Q: What does HSE06 give for an interstitial titanium atom (Ti(i)) in 4H-silicon carbide (4H phase, net charge +2, total spin 1, nearly C_3v-symmetric defect)?
A: The total carbon spin population is 0.53 electrons, the total silicon spin population is 0.32 electrons and the total titanium spin population is 1.15 electrons.